First-principles data

Formula	Space group	Case	Theory	Remark	Result	measured
amorphous In-Zn oxide (In:Zn = 1:5)	-	In atom (bonded to 5 O; 2.80 Å from the defect) at interstitial H (charge -1; as a hydroxyl; nearest metals Zn at 2.3 Å, Zn at 2.4 Å, Zn at 2.4 Å, Zn at 2.5 Å and In at 2.8 Å)	r2SCAN	not checked against measurements; a learned potential made the glass; it may ionize in a larger cell; metals trap two of the electrons, and in HSE06 such forms are almost never as stable as charge +1; without the cell's charged background, about 0.2 eV higher per unit of positive charge; with the core hole its sign may differ	In 1s binding energy shift in the initial-state approximation, relative to the In mean in the pristine film 0.46 eV; In 1s binding energy shift without final-state effects, relative to the same atom in the absence of the defect 0.01 eV	-
amorphous InGaZnO4	-	O atom (bonded to 2 Ga and 2 Zn; to 2 Ga and 1 Zn without the defect; 3.10 Å from the defect) at an O vacancy holding two H (charge +2; as one H on metal and a hydroxyl; the missing O was bonded to 1 In, 1 Ga and 1 Zn; nearest metals Zn at 1.9 Å, Ga at 2.0 Å, In at 2.5 Å, Ga at 2.7 Å and Ga at 3.1 Å)	r2SCAN	not checked against measurements; a learned potential made the glass; without the cell's charged background, about 0.2 eV higher per unit of positive charge; with the core hole its sign may differ	O 1s binding energy shift in the initial-state approximation, relative to the O mean in the pristine film 0.89 eV; O 1s binding energy shift without final-state effects, relative to the same atom in the absence of the defect 0.65 eV	-
bare, unpassivated (100) TiN	-	surface Ti atom (bonded to 5 N, and to Cl of the adsorbate; level with the adsorbate-free surface's top heavy atom; one of 2 alike) beside intact adsorbed MoO2Cl2, adsorption density 0.86 nm⁻²	RPBE ΔSCF on r2SCAN+rVV10 geometries	its lab check passed, but had no case like this	Ti 2p3/2 binding energy shift relative to the substrate peak 0.28 eV	-
gaseous TeO2Br2	-	name: dibromodioxotellurium	ωB97M-V//ωB97X-D3(BJ)	not checked against measurements	VIE 11.32 eV; adiabatic ionisation energy 10.66 eV; EA_vert 2.53 eV; AEA 3.75 eV; anion VDE 4.68 eV	-
CsCl-type NiAl bicrystal with Ru-for-Al substitution at its Σ5 (310)[001] symmetric tilt boundary	-	GB solute coverage = 3.86 atoms nm⁻²	r2SCAN + Landauer transport	this method missed its lab check on pure metals' clean boundaries; the solute changed the boundary's structure; may not be converged	solute-induced increase in specific grain boundary resistance 0.294 fΩ m²; RA 0.869 fΩ m²; electron reflection coefficient R (mean) 46.5 %; specific Landauer conductance (per unit area) 0.5352 ×10¹⁵ S/m²	-
isolated system of one neutral magnesium atom and one neutral aluminum atom	-	lowest electronic state found, relative to the separated-atom limit	scalar-relativistic CCSD(T)	not checked against measurements	interaction energy at a separation of 0.1 Å 11600.7 eV; interaction energy at a separation of 0.125 Å 8148.7 eV; interaction energy at a separation of 0.15 Å 6022.7 eV; interaction energy at a separation of 0.2 Å 3582.5 eV; interaction energy at a separation of 0.25 Å 2265.1 eV; interaction energy at a separation of 0.3 Å 1500.9 eV	-
otherwise H-covered Si(001)-2×1	-	reaction SbH3(g) → SbH2* + H* (dissociative adsorption) at the two atoms of one dimer (bare Si and bare Si), 2.36 nm² cell	r2SCAN+rVV10	-	zero-point energy correction to the activation energy from the adsorbed state -0.06 eV; zero-point vibrational contribution to the energy of the activated complex, relative to the separated reactants -0.01 eV; zero-point vibrational energy (ZPVE) correction to the adsorption energy of the reactant before it reacts 0.06 eV; ZPE(product) − ZPE(separated reactants) 0.08 eV	-
amorphous HfO2 with 6.7 OH per nm²	-	reaction O-H* + HfCl4 → O-HfCl3* + HCl (first ligand exchange), 1.19 nm² cell	transition-state theory on RPBE//r2SCAN+rVV10	r2SCAN+rVV10 missed its lab check on barriers; one patch of a glass that a learned potential made; the products lie above the transition state	log10 k (s⁻¹) for barrier crossing from the adsorbed state, 100 °C 0.5; log10 k (s⁻¹) for barrier crossing from the adsorbed state, 200 °C 3.0; log10 k (s⁻¹) for barrier crossing from the adsorbed state, 300 °C 4.5; log10 k (s⁻¹) for barrier crossing from the adsorbed state, 400 °C 5.7	-
interstitial O near the interface of amorphous Al2O3 on bixbyite In2O3(001)	-	1.9 Å into the amorphous Al2O3 from interface 2, bonded to 2 Al + 1 In at charge +2, bonded to 4 Al at charge -2	TASK	one site in one model; one charge is only metastable; the glass itself may hold the carrier; the defect moves or rebonds away from this site; its depth differs with its charge; the same calculation in HSE06 missed its lab check	E(+1/0) − E<sub>V</sub> in bixbyite In<sub>2</sub>O<sub>3</sub> 0.10 eV	-
Al3Sc	Pm-3m	free-standing 0.24 nm thick (111) film, 1 atomic layer	RPBE on rescaled r2SCAN geometries	this method missed its lab check on elements' work functions	Φ 4.11 eV	-
bare W(110) slab	-	(cyclopentadienyl)tris(dimethylamido)hafnium adsorbed on a full inhibitor layer of acetic acid (bound by AcOH → C2H3O2* + ½ H2; 7.4 per nm²), 1.48 nm² supercell	transition-state theory on optB88-vdW//r2SCAN+rVV10	not checked against measurements; with estimated vibrations	log10[k<sub>des</sub>,mol (s⁻¹)] at 150 °C 11.1; log10[k<sub>des</sub>,mol (s⁻¹)] at 250 °C 12.6	-
(734) Mo surface	Im-3m	unreconstructed (211) vicinal	PBEsol	not checked against measurements	WF 4.22 eV	Mo (Im-3m): work function = 4.24 eV (average value)
the gas-phase ion-pair formation e⁻ + CrO2Cl → CrOCl⁺ + O⁻ + e⁻	-	-	r2SCAN-D4//ωB97X-D3(BJ)	not checked against measurements; a ground state's spin is unsure	thermochemical threshold at 0 K 12.79 eV	-
the aqueous conversion of [ZrCl3(H2O)4]⁺ (pentagonal bipyramidal, singlet) to [ZrCl3(H2O)3]⁺ (octahedral, singlet)	-	balanced by liquid water	LC-ωPBE-D3(BJ)/SMD//B3LYP-D4 with no outer waters	not checked against measurements	standard ΔG at 25 °C 3.5 kJ/mol	-
isolated Mo adatom on a pseudomorphic Ru monolayer on Rh(111)	-	-	PBEsol	not checked against measurements; the added element's arrangement is assumed	E<sub>d</sub> (hopping, easiest direction) 0.504 eV	-
Au	Fm-3m	exchange of a solute Zn atom with a neighboring Au vacancy, jump distance 2.92 Å, fractional displacement (0, 0.5, 0.5)	RPBE	not checked against measurements	migration barrier 0.21 eV	-
tetragonal perovskite BaTiO<sub>3</sub>	-	sodium-on-titanium substitution (Na<sub>Ti</sub>)	r2SCAN	the perfect host is probably unstable at 0 K	unpaired electron count at charge -2 1; unpaired electron count at charge -3 0.0	-
gas-phase reaction SnMe3(SiH3) → SnMe2(SiH3) + Me	-	-	PBE0-D3(BJ)	-	bond dissociation enthalpy (BDE) at 298 K 276.2 kJ/mol; reaction entropy at 298 K and 1 bar 165 J/(mol K)	-
gaseous InMe2(StBu)	-	name: (tert-butanethiolato)dimethylindium	ωB97M-V//ωB97X-D3(BJ)	-	S 3p weight in the hole orbital created by vertical ionization 87 %; In 5p weight in the hole orbital created by vertical ionization 6 %; root-mean-square orbital radius r<sub>rms</sub> of the electron removed by vertical ionization 1.5 Å	-
surface reaction Al(CH<sub>3</sub>)<sub>2</sub>Cl<sub>2</sub>_ads → Al(CH<sub>3</sub>)<sub>2</sub>Cl_ads + Cl_ads on IrAl(110), Al/Ir termination	-	-	RPBE//rev-vdW-DF2	this method puts whole depositions too far uphill	reaction energy with each species adsorbed separately -0.67 eV	-
Ru(PhEt)(chd) adsorbed on Ru(0001) precovered with 7.5 O per nm²	-	1.59 nm² cell, PhEt: ethylbenzene, chd: 1,3-cyclohexadiene	optB88-vdW//rev-vdW-DF2	the same calculation in rev-vdW-DF2 missed its lab check on clean surfaces	adsorption energy (negative values indicate binding) -1.50 eV; shift in adsorption energy vs. the clean surface (positive if weaker) 0.35 eV	-
a-SiCN:H (39 at.% H, Si<sub>36</sub>N<sub>22</sub>C<sub>28</sub>H<sub>54</sub>)	-	reaction Si-CH3 + H2 → Si-H + CH4 of one molecule with one Si-CH3 bond, for one typical 1.87 Å bond joining the target Si (neighbors: 1 H, 3 C) to the leaving C (neighbors: 3 H, 1 Si, angles to this bond 105°, 113° and 114°)	rev-vdW-DF2 on r2SCAN+rVV10 geometries	not checked against measurements; the glass is a bond-switching model	initial-state energy (molecule next to the bond) referenced to the free gas and the bare glass -0.15 eV	-
gaseous AlH(OH)	-	name: hydrido(hydroxo)aluminium	binary-encounter-Bethe (BEB) theory on Hartree-Fock orbitals with an ωB97M-V threshold	not checked against measurements	electron-impact TICS at 8 eV 0.0381 Å²; electron-impact TICS at 10 eV 0.428 Å²; electron-impact TICS at 12 eV 0.767 Å²; electron-impact TICS at 15 eV 1.44 Å²; electron-impact TICS at 20 eV 2.71 Å²; electron-impact TICS at 30 eV 4.28 Å²	-
removal of one fluorine atom from an isolated ReOF<sub>5</sub> molecule to leave ReOF<sub>4</sub>	-	-	B2GP-PLYP-D3(BJ)//ωB97X-D3(BJ)	not checked against measurements	bond strength (BDE, 0 K) 2.90 eV	-
amorphous-phase ZrSiO<sub>4</sub>	-	reaction Si-O + H2O → Si-OH + H-O of one molecule with one Si-O bond, single site picked for low TS energy, d(Si–O) = 1.67 Å, attacked Si coordination 4 O, leaving O coordination 1 Si + 2 Zr, angles to the bond at that O = 98°, 105°	r2SCAN on r2SCAN+rVV10 geometries	not checked against measurements; a learned potential made the glass; other bonds change too; the search is unsure in glasses with a metal	initial-state energy (molecule next to the bond) referenced to the free gas and the bare glass -0.53 eV	-
chlorine transfer from adsorbed Ta(NH<sub>2</sub>)Cl<sub>3</sub> to the N-terminated ε-TaN(10-11) surface to form adsorbed Ta(NH<sub>2</sub>)Cl<sub>2</sub>	-	-	RPBE//rev-vdW-DF2	this method puts whole depositions too far uphill	reaction energy with each species adsorbed separately -0.78 eV	-
bare, unpassivated (110) GaAs	-	Zn atom (in C2H5Zn; bonded to C, and to As of the surface) of reacted ZnEt2 (split into C2H5Zn (on As) and C2H5 (on Ga)), adsorption density 0.74 nm⁻²	HSE06 ΔSCF on r2SCAN+rVV10 geometries	its lab check passed, but had no case like this; its calibration, in a metal, may not carry over; other products may be lower	binding energy E<sub>b</sub> of the zinc 2p3/2 level with respect to the vacuum level of the surface without adsorbates (calibrated to one measured line) 1027.40 eV	-
aluminum nitride (AlN)	-	antimony-on-aluminum substitution (Sb<sub>Al</sub>), charge state -2, free-carrier scattering neglected, defect concentration 1 × 10²⁰ cm⁻³, T = 300 K, RTA	r2SCAN + T-matrix and Boltzmann transport	this method missed its lab check on dopants that give free carriers; the defect's scattering is probably a little low	ν at 50% cumulative κ<sub>L</sub> 5.8 THz; phonon MFP Λ at κ<sub>cum</sub>/κ<sub>L</sub> = 50% 40 nm	-
CaSi2	R-3m	interstitial N	r2SCAN	-	relaxation volume in a 192-site supercell 9.5 Å3; shortest defect–Si distance 1.67 Å; Bader charge of the N defect atom -2.10 e	-
a-GaZnO (Ga:Zn = 1:1)	-	O atom (bonded to 2 Ga and 1 Zn; 3.11 Å from the defect) at interstitial H (charge +1; as a hydroxyl; nearest metals Ga at 2.3 Å, Zn at 2.3 Å, Ga at 2.4 Å, Ga at 2.6 Å and Zn at 2.8 Å)	r2SCAN	such values missed their lab check; a learned potential made the glass	C_Q (e²qQ/h) of ¹⁷O 4.45 MHz; EFG tensor asymmetry 0.27	-
elementary step cyclo[CH<sub>2</sub>CH<sub>2</sub>CH<sub>2</sub>CH<sub>2</sub>CH]* → cyclo[CH<sub>2</sub>CH<sub>2</sub>CH<sub>2</sub>CHCH]* + H* on the Co/Si-terminated CoSi(100) surface	-	-	harmonic transition-state theory on RPBE//rev-vdW-DF2	-	log10(k<sub>f</sub>/s⁻¹) at 200 °C 7.9; log10(k<sub>f</sub>/s⁻¹) at 300 °C 8.9; log10(k<sub>f</sub>/s⁻¹) at 400 °C 9.5; log10 of the site-normalized backward rate constant in s⁻¹ at unit coverages, 300 °C 7.8	-
amorphous oxide with a metal composition of In:Ga:Zn = 3:1:1	-	O atom (bonded to 2 In, 1 Ga and 1 Zn; 3.42 Å from the defect) at an O vacancy holding one H (charge +1; as H on metal; the missing O was bonded to 2 In and 2 Zn; nearest metals Zn at 1.8 Å, In at 2.2 Å, Zn at 2.6 Å, In at 3.1 Å and Ga at 3.1 Å)	r2SCAN	such values missed their lab check; a learned potential made the glass	C_Q (e²qQ/h) of ¹⁷O -2.43 MHz; EFG tensor asymmetry 0.69	-